DFT results

tetragonal CdSiP₂ [I4̄2d] by HSE06+D3 -> compression modulus 92 GPa [measured: bulk modulus 97 GPa (chalcopyrite)]